Task: estimate the rev-vdW-DF2 result for TiCp adsorbed on Si-terminated TiSi(210) (axes b < c < a).
Answer: closest Ti(ads)–Si(surf) contact 2.43 Å, shortest Ti(adsorbate)–Ti(surface) bond length 2.94 Å, maximum Ti–C bond distance in the adsorbate 2.38 Å and longest carbon-carbon bond length in the adsorbate 1.44 Å

Q: What does rev-vdW-DF2 give for surface-bound Ti(CH3NCH2) on silicon-terminated C54-TiSi2(111)?
A: The closest Ti(ads)–Si(surf) contact is 2.51 Å, the shortest Ti(adsorbate)–Ti(surface) bond length is 2.67 Å, the closest C(ads)–Si(surf) contact is 2.13 Å, the Ti-C bond length of the adsorbed species is 2.35 Å, the maximum C–H bond distance in the adsorbate is 1.11 Å and the Ti-N bond length of the adsorbed species is 1.86 Å.

Q: What does rev-vdW-DF2 give for Ti(N(CH3)2)2 adsorbed on Si/Ti-terminated Ti5Si3(0001) (remark: the program warned about an electronic state)?
A: The closest Ti(ads)–Si(surf) contact is 2.54 Å, the shortest Ti(adsorbate)–Ti(surface) bond length is 2.62 Å, the closest C(ads)–Ti(surf) contact is 2.49 Å, the closest H(ads)–Ti(surf) contact is 2.01 Å, the closest N(ads)–Ti(surf) contact is 2.16 Å and the C-H bond length of the adsorbed species is 1.23 Å.